Computed values

1. Cu2ZnZrTe4 in P-42m, #111: DFT-r2SCAN static dielectric constant 8.8
2. Pt2P3S in P-1, #2: DFT-r2SCAN static dielectric constant 15.4
3. Bi2HgSe2Cl4 in C2/m, #12: DFT-PBEsol static dielectric constant 35.5
4. Na3SbO4 in P2/c, #13: r2SCAN+rVV10 static dielectric constant 9.4
5. RbPdPS4 in I4/mcm, #140: r2SCAN+rVV10 static dielectric constant 5.7
6. YAgTe2 in P3m1, #156: r2SCAN+rVV10 static dielectric constant 15.0
7. KCuO2 in Cmcm, #63: DFT-HSE06 static dielectric constant 6.2
8. Li2MgGeO4 in P2/c: DFT-r2SCAN static dielectric constant 15.0
9. MgZnO2 in Pna21: DFT-r2SCAN static dielectric constant 7.0
10. Cu2AuVSe4 in P-42m, #111: DFT-r2SCAN static dielectric constant 8.7
11. RuAsP in Pmn21, #31: r2SCAN+rVV10 static dielectric constant 29.8
12. GaSb: r2SCAN+rVV10 static dielectric constant 16.3 [measured: static permittivity = 15.7 (cubic)]
13. Li2CdTiO4 in I-42m, #121: DFT-r2SCAN static dielectric constant 8.3
14. Be2B3P7O24 in P2, #3: r2SCAN+rVV10 static dielectric constant 4.8
15. K2NbO3(OH) in Pc, #7: DFT-r2SCAN static dielectric constant 46.9
16. AlRhO3 in R-3, #148: DFT-r2SCAN static dielectric constant 11.9